- Co(0001) surface with a monolayer of hydrogen adsorbed at fcc hollow sites, surface Co atom (bonded to 3 H and 9 Co; level with the surface's top heavy atom; one of 16 alike): r2SCAN+rVV10 bonded Co–H distance 1.70 Å, smallest bonded Co–Co distance 2.44 Å, longest Co–Co bond length 2.46 Å